low-density amorphous InGaZnO4 (4.75 g/cm³), In atom (neighbours O at 2.12, 2.13, 2.18 and 2.32 Å; nearest metal Ga at 2.97 Å; 1.69 Å from the defect) with the most spin in its sphere at an O vacancy holding one H (charge 0; as H on metal; the missing O was bonded to 1 In, 1 Ga and 1 Zn; nearest metals In at 1.7 Å, Zn at 2.2 Å, Zn at 3.2 Å, In at 3.4 Å and Ga at 3.4 Å) / r²SCAN (remark: a learned potential made the glass; this form is never the stable one in HSE06) / s-projected atomic spin population (PAW sphere): 0.176 electrons / atomic p spin population (PAW sphere): 0.097 electrons / d component of the site-projected spin magnetisation (PAW sphere): -0.001 electrons
Ga2O3 with an amorphous structure, Ga atom (neighbours O at 1.82, 1.86, 1.92, 1.99 and 2.21 Å; nearest metal Ga at 3.09 Å; 4.5 Å from the defect) at an O vacancy (charge +1; the missing O was bonded to 3 Ga; nearest metals Ga at 1.8 Å, Ga at 1.8 Å, Ga at 2.8 Å, Ga at 3.1 Å and Ga at 3.6 Å) / LAK on r2SCAN geometries (remark: a learned potential made the glass; this form is never the stable one in HSE06) / s-projected atomic spin population (PAW sphere): 0.004 electrons / atomic p spin population (PAW sphere): 0.004 electrons / d component of the site-projected spin magnetisation (PAW sphere): 0.001 electrons
amorphous In-Ga-Zn oxide (In:Ga:Zn = 1:1:2), In atom (neighbours O at 2.06, 2.13, 2.16, 2.32 and 2.34 Å; nearest metal Zn at 2.98 Å; 2.13 Å from the defect) at an O vacancy (charge +1; the missing O was bonded to 2 In, 1 Ga and 1 Zn; nearest metals Ga at 1.9 Å, In at 2.1 Å, Zn at 2.5 Å, In at 2.7 Å and Ga at 3.0 Å) / HSE06 on r2SCAN geometries (remark: a learned potential made the glass; this form is never the stable one in HSE06) / s-projected atomic spin population (PAW sphere): 0.031 electrons / atomic p spin population (PAW sphere): 0.024 electrons / d component of the site-projected spin magnetisation (PAW sphere): 0.007 electrons
amorphous indium gallium zinc oxide with an atomic ratio of In:Ga:Zn = 1:3:2, O atom (neighbours Ga at 1.91 Å (which has 4 O), Zn at 2.00 Å (4 O), In at 2.16 Å (4 O), Zn at 2.22 Å (4 O); 3.09 Å from the defect) at an O vacancy holding one H (charge 0; as H on metal; the missing O was bonded to 2 In and 1 Ga; nearest metals In at 1.7 Å, In at 2.0 Å, Ga at 2.2 Å, Zn at 3.4 Å and Zn at 3.5 Å) / HSE06 on r2SCAN geometries (remark: a learned potential made the glass; this form is never the stable one in HSE06) / s-projected atomic spin population (PAW sphere): 0.005 electrons / atomic p spin population (PAW sphere): 0.030 electrons
amorphous GaZnO_x (Ga/Zn = 5/1), O atom (neighbours Ga at 1.87 Å (which has 4 O), Ga at 1.90 Å (3 O), Zn at 2.05 Å (4 O), Zn at 2.23 Å (5 O); 3.41 Å from the defect) at an O vacancy (charge +1; the missing O was bonded to 3 Ga; nearest metals Ga at 2.0 Å, Ga at 2.4 Å, Ga at 2.5 Å, Ga at 3.1 Å and Zn at 3.5 Å) / HSE06 on r2SCAN geometries (remark: a learned potential made the glass; this form is never the stable one in HSE06) / s-projected atomic spin population (PAW sphere): 0.010 electrons / atomic p spin population (PAW sphere): 0.051 electrons
amorphous indium gallium zinc oxide with an atomic ratio of In:Ga:Zn = 1:3:6, Zn atom (neighbours O at 1.92, 1.96, 1.97 and 1.98 Å; nearest metal Zn at 2.97 Å; 4.26 Å from the defect) at interstitial H (charge 0; as H on metal; nearest metals Ga at 1.8 Å, Ga at 2.5 Å, Zn at 2.7 Å, Zn at 3.1 Å and Zn at 3.3 Å) / HSE06 on r2SCAN geometries (remark: a learned potential made the glass; this form is never the stable one in HSE06) / s-projected atomic spin population (PAW sphere): -0.001 electrons / atomic p spin population (PAW sphere): 0.004 electrons / d component of the site-projected spin magnetisation (PAW sphere): 0.009 electrons
amorphous InGaO_x (In/Ga = 1/5), Ga atom (neighbours O at 1.85, 1.89 and 1.90 Å; H at 1.66 Å; nearest metal Ga at 2.75 Å; 1.66 Å from the defect) at an O vacancy holding one H (charge 0; as H on metal; the missing O was bonded to 3 Ga; nearest metals Ga at 1.8 Å, Ga at 1.9 Å, Ga at 2.2 Å, Ga at 3.3 Å and In at 3.9 Å) / HSE06 on r2SCAN geometries (remark: a learned potential made the glass; the structure isn't a minimum in HSE06; this form is never the stable one in HSE06) / s-projected atomic spin population (PAW sphere): 0.011 electrons / atomic p spin population (PAW sphere): 0.018 electrons / d component of the site-projected spin magnetisation (PAW sphere): 0.009 electrons
amorphous In-Ga-Zn oxide (In:Ga:Zn = 2:3:1), O atom (neighbours Ga at 1.86 Å (which has 4 O), Ga at 1.91 Å (3 O), In at 2.13 Å (5 O); 2.87 Å from the defect) at an O vacancy (charge +1; the missing O was bonded to 2 Ga and 1 Zn; nearest metals Ga at 1.8 Å, Zn at 2.0 Å, In at 2.5 Å, Ga at 3.0 Å and Zn at 3.2 Å) / HSE06 on r2SCAN geometries (remark: a learned potential made the glass; it may ionize in a larger cell; this form is never the stable one in HSE06) / s-projected atomic spin population (PAW sphere): 0.011 electrons / atomic p spin population (PAW sphere): 0.041 electrons